Simulation summary

sX-LDA run on ordered Hf0.25Zr0.75O2 (space group #121) (remark: doubtful: it includes the strain energy of another functional's geometry) finished: energy of mixing from HfO2 and ZrO2 in the P42/nmc structure = 0.769 meV/atom
sX-LDA run on ordered Hf0.5Zr0.5O2 (space group #88) (remark: doubtful: it includes the strain energy of another functional's geometry) finished: energy of mixing from HfO2 and ZrO2 in the P42/nmc structure = 0.259 meV/atom